First-principles data

Within PBEsol, a neutral vacant silver site (5-fold site) in tetragonal Ba2YAg3Bi4 [P-4m2, No. 115] (pure-element reservoirs, 30-atom supercell) is found to have a formation energy E_f of -0.2 eV.
The (010) surface of ScBi2S4Cl [C2/m] (3.9 Å film) was studied in HISS, where its calculated minimum direct band gap equals 3.643 eV.
a (100)-oriented orthorhombic V4NiGa surface [Cmmm, No. 65] (7.8 Å slab) was studied in HISS, where its DOS near EF (about ±0.2 eV) equals 0.570 states/eV per atom.
Within r2SCAN, a (100)-oriented tetragonal PrCuSb2 surface [P4/nmm, No. 129] (4.3 Å slab) is found to have a DOS near EF (about ±0.2 eV) of 0.743 states/eV per atom, a near-EF spin polarization of 56.16 % and a maximum atom-resolved spin moment of 2.209 μ_B.